crystal & case & functional & remark & result \\
\hline
isolated slab with 8 metal-atom layers built from bulk ferroelectric Pca21 Hf$_{0.5}$Zr$_{0.5}$O$_2$ in the (011) orientation & polar axis c, Hf and Zr in alternate planes, with 2 × (OH⁻ added on the positive face and H⁺ added on the negative face) per 37 Å² cell & r2SCAN+rVV10 & not checked against measurements & mean bond length in cation layer 7 (counted from the polarization's positive face) 2.134 Å; mean bond length in cation layer 8 (counted from the polarization's positive face) 2.064 Å \\
a free-standing (112) film of 16 cation layers cut from tetragonal (P42/nmc) HfO2 & indexed on a 3.6 × 3.6 × 5.2 Å cell, bare, held to its symmetry & r2SCAN+rVV10 & not checked against measurements; keeps its phase only while its symmetry is held & mean bond length in cation layer 7 (counted from the surface, mean of both faces) 2.146 Å; mean bond length in cation layer 8 (counted from the surface, mean of both faces) 2.144 Å \\